Computed values

ordered In0.25Ga0.5Al0.25Sb (P-42m), -1% biaxial strain in the (001) plane by GW (G0W0 from r2SCAN) → computed electronic band gap 0.92 eV